{"compound": "La2NiN2", "space_group": "No. 139", "system": "neutral N vacancy (V_N), periodic cell with 25 atoms", "method": "r²SCAN", "largest shift of a host atom [Å]": 0.103}